First-principles data

Crystal, Space group, System, Theory, Computed band-gap energy [eV]
Mg4SSe2Te, P-4m2, "+1.6% uniaxial strain along [110], other dimensions held", HSE06, 2.81